First-principles data

| crystal | symmetry | method | cell volume per atom [Å3/atom] |
|---|---|---|---|
| monoclinic V4Mo3Cr2 | C2/m, No. 12 | r2SCAN | 13.6 |
| LiAgS | Fddd | r2SCAN | 18.8 |
| KAgCl4 | C2/c | r²SCAN+rVV10 | 26.2 |
| tetragonal La2Pt3ZnSi4 | P-4m2, No. 115 | r2SCAN | 18.3 |